First-principles data

the aqueous oxidation of the Si-Ge bond of Si(GeH3)(OH)2-GeH3 (a cluster model of SiGe) by H2O2 with F⁻, 3 further explicit waters, etchant at 1 mol/L, its parts already together, multistep oxidation by r2SCAN-D4/SMD//B3LYP-D4 (remark: this method missed its lab check; the vibrations don't confirm a saddle) → Gibbs energy of the second transition state relative to the separated reactants (Si-Ge breaks, 25 °C) 21.8 kJ/mol